formula  symmetry  system  theory  remark  result
CsSnS3  P-1  -  SevenNet-l3i5+D3(BJ) (machine-learned potential)  doubtful: it relaxed to a cell whose proportions differ from the given one's by over 8%  V/N 32 A^3/atom
ordered Ta1.5Nb1.5WC2  P3m1  P substituting for C (P_C) (next to 3 Nb and 3 W), on 1 of 16 sublattice sites  PBEsol  -  ΔE_sub 1.8 eV
ordered Mg0.4Cd0.6S0.2Te0.8 (100)  Imm2  4.5 Å thick film  PBEsol+D3(BJ)  -  calculated lowest direct bandgap 2.704 eV
Sr2CaI6  C2/m  two-dimensional (2D) nanosheet, 1 monolayer  rVV10  -  cleaving energy 0.2 J m-2
Hf2CuGe (010)  P2_1/m  3.7 Å thick film  SCAN+rVV10  -  DOS within ~0.2 eV of EF 1.102 states/eV per atom
SrPd2GaSi (100)  P4/nmm  4.3 Å thick film  PBEsol  -  E_vac − EF 3.4 eV
Sr3EuMg4Bi8  Amm2  -  HSE06  -  V/N 32 A^3/atom
Ti3Ru  P4/mmm  -  HSE06  -  calculated energy band gap 0.0 eV